First-principles data

## m-hafnium oxide, complex of a sulfur substitutional on oxygen and a barium substitutional on hafnium (S_O–Ba_Hf), charge +2, on the O site with 3 Hf at 2.04 to 2.14 Å, atom: Ba with 9 O at 2.34 to 3.15 Å and 1 S at 3.14 Å, part of the defect
r²SCAN ΔSCF results
remark: such values missed their lab check, which had only other elements
core-level Ba 3d binding-energy shift (relative to Ba on Hf's site at charge -2): 2.67 eV
initial-state part of the Ba 3d shift (relative to Ba on Hf's site at charge -2): 2.73 eV
final-state (screening) part of the Ba 3d shift (relative to Ba on Hf's site at charge -2): -0.06 eV